CH adsorbed on Si-terminated NbSi2(10-12) precovered with 3.9 Cl per nm², 1.53 nm² cell / rev-vdW-DF2 / net Bader charge of the adsorbate -1.71 e / change in work function due to adsorption -0.08 eV / maximum harmonic vibrational wavenumber of the adsorbate 3058 1/cm
Ru(C6H6)(chd) adsorbed on Ru(0001) precovered with 7.5 CO per nm², 1.59 nm² cell, chd: 1,3-cyclohexadiene / rev-vdW-DF2 / net Bader charge of the adsorbate 0.35 e / change in work function due to adsorption -1.23 eV / maximum harmonic vibrational wavenumber of the adsorbate 3132 1/cm
NH2NH adsorbed on Ir(211) precovered with 1.6 (EtCp) per nm², 1.82 nm² cell / rev-vdW-DF2 / net Bader charge of the adsorbate -0.16 e / change in work function due to adsorption -0.26 eV / maximum harmonic vibrational wavenumber of the adsorbate 3367 1/cm
Si₂H₆ adsorbed on a (321) molybdenum surface already carrying 1.8 acetylacetonate groups per square nanometer, 1.67 nm² cell, acac: acetylacetonate / rev-vdW-DF2 (remark: an adsorbed state may be short-lived; only a state on top of the layer, and a chemisorbed one may have been missed; it may split as it lands; the layer has a lower arrangement that the search missed) / net Bader charge of the adsorbate 0.01 e / change in work function due to adsorption 0.12 eV / maximum harmonic vibrational wavenumber of the adsorbate 2179 1/cm
atomic I adsorbed on Si-terminated MnP-type RhSi(011) (axes b < a < c) precovered with 8.8 I per nm², A = 1.58 nm² / rev-vdW-DF2 (remark: the layer rearranges into a higher form than its reference, and a lower one may exist) / net Bader charge of the adsorbate -0.34 e / change in work function due to adsorption -0.02 eV / maximum harmonic vibrational wavenumber of the adsorbate 98 1/cm
TaCl adsorbed on I-precovered (2.9 nm⁻²) Al-terminated Al₃Ta(110), A = 1.4 nm² / rev-vdW-DF2 (remark: an adsorbed state may be short-lived) / net Bader charge of the adsorbate -0.01 e / change in work function due to adsorption -0.02 eV / maximum harmonic vibrational wavenumber of the adsorbate 309 1/cm
CoCp(CO)2 adsorbed on bare monoclinic HfO2(001), molecular adsorption, coverage 0.95 nm⁻² / r²SCAN+rVV10 (remark: the surface is metastable, as it has a lower form; a bond of the surface opens) / net Bader charge of the adsorbate -0.10 e / vacuum energy level shift on adsorption -0.53 eV
CH₂OH on the (211) surface of rhodium precovered with 5.6 chlorine atoms per nm², A = 1.07 nm² / rev-vdW-DF2 / net Bader charge of the adsorbate -0.01 e / change in work function due to adsorption -0.06 eV / maximum harmonic vibrational wavenumber of the adsorbate 3218 1/cm
Al(CH3)I adsorbed on Al/Cu-terminated η2-CuAl(001) (axes b < c < a) / rev-vdW-DF2 / net Bader charge of the adsorbate -0.01 e / ΔΦ upon adsorption (1 adsorbate per 1.23 nm²) 0.20 eV / maximum harmonic vibrational wavenumber of the adsorbate 3012 1/cm
adsorbed H atom on Si-terminated tetragonal WSi₂(112) in the presence of preadsorbed I (6.4 atoms nm⁻²), A = 1.24 nm² / rev-vdW-DF2 (remark: the surface itself rearranges) / net Bader charge of the adsorbate -0.28 e / change in work function due to adsorption -0.01 eV / maximum harmonic vibrational wavenumber of the adsorbate 1783 1/cm
Al(CH₃)₃ adsorbed on Cl-precovered (10.0 nm⁻²) Al-terminated Al₃Ti(110), A = 1.4 nm² / rev-vdW-DF2 (remark: the surface itself rearranges; the layer has a lower arrangement that the search missed; may include a further rebuilding of the surface) / net Bader charge of the adsorbate 0.01 e / change in work function due to adsorption 0.27 eV / maximum harmonic vibrational wavenumber of the adsorbate 3001 1/cm
SiH₃CH₃ on Si-precovered (16.1 nm⁻²), Si-terminated CoSi₂(111), A = 1.12 nm² / rev-vdW-DF2 / net Bader charge of the adsorbate -0.03 e / change in work function due to adsorption -0.11 eV / maximum harmonic vibrational wavenumber of the adsorbate 3023 1/cm
HfCpNCl adsorbed on Hf/N-terminated HfN(100) / rev-vdW-DF2 / net Bader charge of the adsorbate -0.85 e / ΔΦ upon adsorption (1 adsorbate per 1.03 nm²) 0.41 eV / maximum harmonic vibrational wavenumber of the adsorbate 3157 1/cm
GeH4 adsorbed on fluorinated rutile SnO2(110), with 4.7 terminal F and 4.7 bridging F per nm², coverage 0.78 per nm², intact / r²SCAN+rVV10 (remark: at best metastable, as a reacted form is lower in r2SCAN+rVV10) / net Bader charge of the adsorbate 0.04 e / vacuum energy level shift on adsorption -0.12 eV
WCl₅ on Si₀.₅Ge₀.₅(100)-(2×1):Cl, one Cl on every dimer atom, molecular adsorption, coverage 0.82 nm⁻² / r²SCAN+rVV10 (remark: one random arrangement of the alloy) / net Bader charge of the adsorbate 0.00 e / vacuum energy level shift on adsorption 0.18 eV / adsorbate magnetic moment, Hirshfeld spin analysis, magnitude 1.00 μB
BCl₃ on fluorinated MgO(111) exposing 13.1 bridging F per 100 Å², molecular adsorption, coverage 1.09 nm⁻² / r²SCAN+rVV10 / net Bader charge of the adsorbate 0.02 e / vacuum energy level shift on adsorption 0.00 eV
H₂ on Ru/Si-terminated RuSi(110) (CsCl type) with 14.4 H/nm² precoverage, A = 0.97 nm² / rev-vdW-DF2 / net Bader charge of the adsorbate 0.00 e / change in work function due to adsorption -0.01 eV / maximum harmonic vibrational wavenumber of the adsorbate 4271 1/cm
OH adsorbed on Si-terminated PtSi(011) (b < a < c) precovered with 15.8 Si nm⁻², A = 1.58 nm² / rev-vdW-DF2 (remark: the surface itself rearranges; the layer rearranges into a lower form than its reference; the search may have missed a lower arrangement of the layer) / net Bader charge of the adsorbate -0.81 e / change in work function due to adsorption -0.04 eV / maximum harmonic vibrational wavenumber of the adsorbate 3716 1/cm
InMe3 adsorbed on a free monolayer of MoSe2, molecular adsorption, coverage 0.66 nm⁻² / r²SCAN+rVV10 / net Bader charge of the adsorbate -0.04 e / vacuum energy level shift on adsorption 0.14 eV
atomic O on Al–Co-terminated CoAl(110) in the presence of 6.6 preadsorbed O per nm², A = 0.91 nm² / rev-vdW-DF2 / net Bader charge of the adsorbate -1.46 e / change in work function due to adsorption 0.16 eV / maximum harmonic vibrational wavenumber of the adsorbate 547 1/cm
Ta(NMe2)5 adsorbed on fluorinated bixbyite Y2O3(111), with 3.1 bridging F per nm², molecular adsorption, coverage 0.52 nm⁻² / r²SCAN+rVV10 / net Bader charge of the adsorbate -0.04 e / vacuum energy level shift on adsorption -0.34 eV
SiH3SiH2 adsorbed on Si-terminated Mo3Si(110) precovered with 7.4 Br per nm², 1.35 nm² cell / rev-vdW-DF2 (remark: the layer rearranges into a higher form than its reference, and a lower one may exist; an adsorbed state may be short-lived) / net Bader charge of the adsorbate 0.11 e / change in work function due to adsorption -0.11 eV / maximum harmonic vibrational wavenumber of the adsorbate 2183 1/cm
CH2CCH2O adsorbed on Co(0001) / rev-vdW-DF2 / net Bader charge of the adsorbate -1.00 e / ΔΦ upon adsorption (1 adsorbate per 0.85 nm²) -0.69 eV / maximum harmonic vibrational wavenumber of the adsorbate 2989 1/cm
Al(N(CH3)2)3 adsorbed on Al-terminated θ-CuAl2(001) precovered with 3.3 (Cp) per nm², 1.83 nm² cell / rev-vdW-DF2 / net Bader charge of the adsorbate 0.05 e / change in work function due to adsorption 0.18 eV / maximum harmonic vibrational wavenumber of the adsorbate 3006 1/cm
Si/Ti-terminated Ti₅Si₃(0001) with adsorbed C2 / rev-vdW-DF2 (remark: the program warned about an electronic state; an adsorbed atom has sunk below the surface) / net Bader charge of the adsorbate -2.61 e / ΔΦ upon adsorption (1 adsorbate per 1.44 nm²) -0.06 eV / maximum harmonic vibrational wavenumber of the adsorbate 752 1/cm
Al(CH3CH(CH2)CH3)3 adsorbed on Al-terminated RuAl(100) precovered with 1.9 Me-amd per nm², 1.61 nm² cell, Me-amd: N,N'-dimethylacetamidinate / rev-vdW-DF2 / net Bader charge of the adsorbate -0.50 e / change in work function due to adsorption 0.28 eV / maximum harmonic vibrational wavenumber of the adsorbate 3032 1/cm
Pt(CO)2 adsorbed on Pt(111) / rev-vdW-DF2 / net Bader charge of the adsorbate 0.06 e / ΔΦ upon adsorption (1 adsorbate per 1.29 nm²) -0.02 eV / maximum harmonic vibrational wavenumber of the adsorbate 2037 1/cm
Al(CH₃)₃Cl adsorbed on the ZrAl₃(110) surface, D0₂₃ structure, Al-terminated / rev-vdW-DF2 / net Bader charge of the adsorbate -0.90 e / ΔΦ upon adsorption (1 adsorbate per 1.47 nm²) 0.38 eV / maximum harmonic vibrational wavenumber of the adsorbate 3030 1/cm
SiH2Cl adsorbed on Si-terminated tetragonal MoSi2(112) precovered with 3.6 (Cp) per nm², A = 1.65 nm² / rev-vdW-DF2 (remark: the search may have missed a lower arrangement of the layer) / net Bader charge of the adsorbate -0.12 e / change in work function due to adsorption 0.21 eV / maximum harmonic vibrational wavenumber of the adsorbate 2230 1/cm
Ir(CH₂CHCH)/IrAl(110) adsorption system (Al/Ir-terminated, 5.9 Al(CH₃)/nm² preadsorbed), A = 1.02 nm² / rev-vdW-DF2 (remark: the layer rearranges into a higher form than its reference, and a lower one may exist; an adsorbed state may be short-lived) / net Bader charge of the adsorbate -1.93 e / change in work function due to adsorption -0.01 eV / maximum harmonic vibrational wavenumber of the adsorbate 3099 1/cm
Si₂H₆ adsorbed on Cl-precovered (8.7 nm⁻²) Si-terminated NiSi₂(111), A = 1.15 nm² / rev-vdW-DF2 (remark: the surface itself rearranges) / net Bader charge of the adsorbate 0.01 e / change in work function due to adsorption 0.02 eV / maximum harmonic vibrational wavenumber of the adsorbate 2171 1/cm
Ti(NMe2)4 adsorbed on bare GaAs(110), coverage 0.74 per nm², intact / r²SCAN+rVV10 / net Bader charge of the adsorbate 0.08 e / vacuum energy level shift on adsorption -1.50 eV